First-principles data

When monoclinic Si4SOSe6 [Cm, No. 8] is calculated with r²SCAN+D3(BJ) (remark: doubtful: the cell and its end members may not have kept one structure), the energy of mixing from Si2SSe3 and Si2OSe3 in the C2/m structure is -2.777 meV/atom.